Computed values

ωB97M-V//r2SCAN+rVV10 gives the reaction O-H* + WF6 → O-WF5* + HF (first ligand exchange) on amorphous Al2O3 with 7.2 OH per nm² (1.11 nm² cell) (remark: not checked against measurements; one patch of a glass that a learned potential made; other bonds change too) an adsorption energy before reaction (negative if bound) of -1.42 eV, a reaction energy (from the separated reactants to the separated products) of -0.93 eV, a reaction energy (from the separated reactants to the adsorbed products, before desorption) of -1.46 eV and a desorption energy of the gaseous product of 0.53 eV. RPBE//r2SCAN+rVV10 predicts that the reaction Ti(NMe2)4 → Ti(NMe2)3* + NMe2* (dissociative adsorption) on uncovered Si(100)-p(2×2) with buckled surface dimers (1.18 nm² cell) (remark: not checked against measurements) has an adsorption energy before reaction (negative if bound) of -0.87 eV. HSE06-D3(BJ)//r2SCAN+rVV10 gives the etch step *TiCl2 + HCl(g) → *TiCl2-Cl + H (on 1 O), where Cl is shared with Ti (HCl splitting its H-Cl bond) on surface-chlorinated rutile-type TiO<sub>2</sub>(110) with Cl areal densities of 2.6 nm⁻² (terminal) and 2.6 nm⁻² (bridging) (at a site where one Ti atom starts bonded to O at 1.83, O at 1.84, O at 1.96, O at 2.01, Cl at 2.47, Cl at 2.50 Å, 1.15 nm² cell) (remark: not checked against measurements; includes the strain of a crowded layer; sensitive to the slab's thickness) an adsorption energy before reaction (negative if bound) of -0.69 eV. RPBE//r2SCAN+rVV10 predicts that the ligand transfer F* + Ga(CH3)3 → CH3* + GaF(CH3)2, which hands CH3 to a top Hf atom (originally bonded to 6 F) on amorphous HfF<sub>4</sub> model (1.39 nm² cell) (remark: not checked against measurements; one site of one small amorphous model) has an adsorption energy before reaction (negative if bound) of 0.21 eV, a reaction energy (from the separated reactants to the separated products) of 0.84 eV, a reaction energy (from the separated reactants to the adsorbed products, before desorption) of 0.17 eV and a desorption energy of the gaseous product of 0.68 eV. r2SCAN+rVV10 gives the etch step (*Ge)GeH(OH)2 + H2O(g) → *GeH + GeH(OH)3(g) (H2O breaking the last Ge-Ge back bond) on H-Ge(111) surface with each top Ge atom singly terminated (1.25 nm² cell) (remark: not checked against measurements) an adsorption energy before reaction (negative if bound) of -0.47 eV, a reaction energy (from the separated reactants to the separated products) of 0.27 eV, a reaction energy (from the separated reactants to the adsorbed products, before desorption) of 0.05 eV and a desorption energy of the gaseous product of 0.23 eV. HSE06-D3(BJ)//r2SCAN+rVV10 gives the reaction Sb(CH3)3(g) → Sb(CH3)2* + CH3* (dissociative adsorption; Sb(CH3)2 goes to the Sb atom and CH3 to the In atom) at two bonded surface atoms (bare In and bare Sb) on clean InSb(110) (1.80 nm² cell) (remark: not checked against measurements) an adsorption energy before reaction (negative if bound) of -1.25 eV and a reaction energy (from the separated reactants to the product) of -1.19 eV. RPBE//r2SCAN+rVV10 predicts that the reaction Sn-O-H* + InMe3 → Sn-O-InMe2* + CH4 (next cycle's ligand exchange; following O-H* + SnCl4 → O-SnCl3* + HCl and then O-SnCl3* + H2O → O-SnCl2(OH)* + HCl and then O-SnCl2(OH)* + H2O → O-SnCl(OH)2* + HCl and then O-SnCl(OH)2* + H2O → O-Sn(OH)3* + HCl; the grafted Sn is bonded to one O and one OH of the surface) on α-cristobalite SiO<sub>2</sub>(101) at a hydroxyl coverage of 4.9 nm⁻² (one OH per silanol Si) (1.63 nm² cell) (remark: not checked against measurements; the starting surface has a lower form) has an adsorption energy before reaction (negative if bound) of 0.16 eV. ωB97M-V//r2SCAN+rVV10 gives the reaction PH2C(CH3)3(g) → PHC(CH3)3* + H* (dissociative adsorption) at two atoms of one trimer (bare As and bare As) on clean GaAs(111)B-2×2 (1.66 nm² cell) (remark: not checked against measurements) an adsorption energy before reaction (negative if bound) of -0.52 eV and a reaction energy (from the separated reactants to the product) of -0.07 eV. r2SCAN+rVV10 gives the reaction O-H* + SnEt4 → O-SnEt3* + C2H6 (first ligand exchange) on hydroxylated rutile SnO2(110), with 4.7 terminal OH and 4.7 bridging OH per nm² (1.29 nm² cell) (remark: not checked against measurements; sensitive to the slab's thickness) an adsorption energy before reaction (negative if bound) of -0.72 eV and a reaction energy (from the separated reactants to the separated products, at the best site found) of -1.35 eV. r2SCAN+rVV10 gives the etch step HCl(g) → Cl (on 1 Ga) + H (on 1 P) (HCl splitting its H-Cl bond, starting over Ga and P) on bare GaP(110) surface (1.25 nm² cell) (remark: not checked against measurements) an adsorption energy before reaction (negative if bound) of -0.36 eV, a reaction energy (from the separated reactants to the product) of -1.40 eV and an energy of the same dissociation (from the separated reactants to its lowest product found, which may be bonded otherwise than in the equation) of -1.60 eV. r2SCAN+rVV10 predicts that the etch step (*C)3CF + HF(g) → (*C)2CF2 + *CH (HF breaking the C-C back bond) on diamond(111), with one F on each top C atom (0.88 nm² cell) (remark: not checked against measurements) has an adsorption energy before reaction (negative if bound) of -0.12 eV and a reaction energy (from the separated reactants to the product) of 7.92 eV. RPBE//r2SCAN+rVV10 predicts that the etch step (*Ge)(*Si)GeCl2 + HCl(g) → (*Ge)GeCl3 + *SiH (HCl breaking the Ge-Si back bond; once the site has reacted with 1 Cl2) on Cl-terminated Si<sub>0.5</sub>Ge<sub>0.5</sub>(100)-(2×1) with one Cl per dimer atom (at the Ge that starts bonded to Cl at 2.18, Cl at 2.27, Si at 2.44 and Ge at 2.52 Å, whose 2.44 Å bond breaks, 1.22 nm² cell) (remark: not checked against measurements; includes the strain of a crowded layer; one random arrangement of the alloy) has an adsorption energy before reaction (negative if bound) of 0.04 eV and a reaction energy (from the separated reactants to the product) of 0.86 eV. rev-vdW-DF2//r2SCAN+rVV10 gives the ligand transfer F* + CH3OH → OCH3* + HF, which hands OCH3 to a top Ga atom (originally bonded to 3 F and 2 O) on F-terminated β-Ga<sub>2</sub>O<sub>3</sub>(010) (11.6 F/nm²) (1.37 nm² cell) (remark: not checked against measurements; the surface is metastable, as it has a lower form) an adsorption energy before reaction (negative if bound) of -1.60 eV, a reaction energy (from the separated reactants to the separated products) of -0.23 eV, a reaction energy (from the separated reactants to the adsorbed products, before desorption) of -1.27 eV and a desorption energy of the gaseous product of 1.04 eV. r2SCAN+rVV10 gives the reaction N-AlMeCl* + N2H4 → N-AlCl(NHNH2)* + CH4 (co-reactant's ligand exchange; following N-H* + AlMe2Cl → N-AlMeCl* + CH4; the grafted Al is bonded to one N and two NH2 of the surface) on β-Si<sub>3</sub>N<sub>4</sub>(0001) with NH<sub>2</sub> at 6.0 × 10¹⁴ cm⁻² and NH at 6.0 × 10¹⁴ cm⁻² (1.50 nm² cell) (remark: not checked against measurements) an adsorption energy before reaction (negative if bound) of -0.59 eV, a reaction energy (from the separated reactants to the separated products) of -0.73 eV, a reaction energy (from the separated reactants to the separated products, at the best site found) of -1.10 eV, a reaction energy (from the separated reactants to the adsorbed products, before desorption) of -0.91 eV and a desorption energy of the gaseous product of 0.18 eV. RPBE//r2SCAN+rVV10 gives the reaction N-GaMe2* + N → N-GaMe(CH2)* + NH (hydrogen abstraction by a radical; following N-H* + GaMe3 → N-GaMe2* + CH4; the grafted Ga is bonded to one N and one NH2 of the surface) on GaN(10-10), with one NH2 on each top Ga and one H on each top N (0.99 nm² cell) (remark: not checked against measurements; no other adsorption site was searched) an adsorption energy before reaction (negative if bound) of 0.02 eV. HSE06-D3(BJ)//r2SCAN+rVV10 predicts that the reaction O-H* + Ti(OiPr)4 → O-Ti(OiPr)3* + iPrOH (first ligand exchange) on monoclinic ZrO<sub>2</sub>(-111) bearing 4.5 bridging OH per nm² (hydroxylated) (1.33 nm² cell) (remark: not checked against measurements; includes a rearrangement of the surface) has an adsorption energy before reaction (negative if bound) of -3.69 eV.